With DD-RSH-CAM, we obtain for a substitutional sodium impurity at the carbon site (Na_C) in 4H-silicon carbide (site 2b, first coordination shell 4 × Si, average site–Si distance 1.88 Å) a nearest-neighbour Na–Si distance, charge state +3 of 2.27 angstrom, a Na off-site displacement, q = +3 of 1.27 angstrom, a nearest-neighbour Na–Si distance, charge state +2 of 2.29 angstrom, a Na off-site displacement, q = +2 of 1.23 angstrom, a nearest-neighbour Na–Si distance, charge state +1 of 2.33 angstrom and a Na off-site displacement, q = +1 of 0.94 angstrom.
Calculations on a sodium interstitial defect (Naᵢ) in C40 molybdenum disilicide with DD-RSH-CAM (remark: the guest may have taken a host atom's site; this charge state isn't settled) yield a nearest-neighbour Na–Si distance, charge state -1 of 2.30 angstrom.
With HSE06, we obtain for a sodium interstitial defect (Naᵢ) in FeSi-type ruthenium monosilicide [P2₁3, no. 198] (remark: this charge state isn't settled) a nearest-neighbour Na–Si distance, charge state +1 of 2.26 angstrom.
Calculations on a substitutional sodium impurity at the germanium site (Na_Ge) in ordered Ge₀.₂₅Si₀.₇₅ [P4̄m2, no. 115] (chemically ordered alloy) with DD-RSH-CAM (remark: this charge state isn't settled) yield a nearest-neighbour Na–Si distance, charge state -2 of 2.73 angstrom and a Na off-site displacement, q = -2 of 1.02 angstrom.